Computed values

Formula; Case; Theory; Remark; Result
amorphous SiO2 with a surface OH density of 4.1 nm⁻²; "etch step (*O)2SiF2 + HF(g) + MeOH(g) → (*O)SiF3 + *OH + CH3OH(g) (HF breaking the Si-O back bond, with MeOH as the proton's relay; once the site has reacted with 1 HF), at the Si that starts bonded to F at 1.57, F at 1.58, O at 1.60 and O at 1.61 Å, whose 1.61 Å bond breaks, 1.45 nm² cell"; HSE06-D3(BJ)//r2SCAN+rVV10 with a ωB97M-V cluster correction; "not checked against measurements; one patch of a glass that a learned potential made; one site of one small amorphous model; the surface is metastable, as it has a lower form"; "combined adsorption energy E_ads of both molecules in the pre-reaction complex (negative if favourable) -1.50 eV; reaction energy from separated reactants to separated products -0.59 eV; adsorbed product complex energy with respect to the isolated reactants -1.20 eV; desorption energy of the gas-phase product 0.61 eV"
melt-quenched amorphous InGaZnO4 (quench rate 270 K/ps); "In atom (bonded to 6 O; to 5 O without the defect; 2.48 Å from the defect) at interstitial H (charge -1; as a hydroxyl; nearest metals Zn at 2.3 Å, In at 2.5 Å, In at 2.6 Å, In at 2.7 Å and In at 2.9 Å)"; LAK on r2SCAN geometries; "such values missed their lab check, which had only other elements; a learned potential made the glass; metals trap two of the electrons, and in HSE06 such forms are almost never as stable as charge +1"; QCC C_Q for In-115 152 MHz